Task: estimate the DFT-HSE06 result for the (010) surface of monoclinic KCNSe [P21/c, No. 14] (film thickness 3.7 Å).
Answer: average nearest-neighbour interatomic distance 1.728 Å, separation of the film's two opposite outermost atomic planes 3.225 Å and minimum distance between any two atoms 1.170 Å

Q: What does DFT-r2SCAN give for the (010) surface of monoclinic Cd5S3Se2 [Cm, No. 8] (film thickness 4.2 Å)?
A: The average nearest-neighbour interatomic distance is 2.492 Å, the separation of the film's two opposite outermost atomic planes is 2.906 Å and the minimum distance between any two atoms is 2.464 Å.